Calculated properties

At the DFT-PBE level, Nb2SnC MAX phase in P63/mmc shows a volume per atom of 16.0 Å³ per atom. At the GFN1-xTB (tight binding) level, B<sub>4</sub>N<sub>3</sub>As in Imm2 (remark: doubtful: it relaxed to a cell whose proportions differ from the given one's by over 8%) shows a volume per atom of 10.2 Å³ per atom.